DFT results

When BeLaGe (P-6m2, No. 187) is calculated with DFT-r2SCAN, the maximum local magnetic moment is 0.21 μ_B, the saturation magnetic polarisation J_s is 0.14 T, the absolute DOS spin polarization at E_F is 33 % and the E(lowest non-FM order) − E(FM) is 50.9 meV per magnetic atom.

We ran DFT-r2SCAN on AgO (F-43m) (remark: the magnetic order is undecided) and found that its maximum local magnetic moment is 0.53 μ_B, its saturation magnetic polarisation J_s is 0.33 T, its absolute DOS spin polarization at E_F is 49 % and its E(lowest non-FM order) − E(FM) is 1 meV per magnetic atom.

We ran DFT-r2SCAN on BiTh (Cmcm, No. 63) and found that its maximum local magnetic moment is 0.45 μ_B, its saturation magnetic polarisation J_s is 0.15 T, its absolute DOS spin polarization at E_F is 32 % and its E(lowest non-FM order) − E(FM) is 5 meV per magnetic atom.

We ran DFT-PBEsol on B2 iron rhodium (Pm-3m, No. 221) and found that its maximum local magnetic moment is 3.06 μ_B, its saturation magnetic polarisation J_s is 0.00 T, its absolute DOS spin polarization at E_F is 0.0 % and its E(lowest non-FM order) − E(FM) is -93 meV per magnetic atom. When FeRh (Pm-3m) is measured, the ordered moment is 3.17 μB (CsCl type, for Fe, ferromagnetic state above 320 K, near-equiatomic) and the saturation moment per atom is 1.85 μB (CsCl-type, polycrystal, 52.0 at.% Rh; high-temperature ferromagnetic phase, extrapolated to 0 K, magnetization).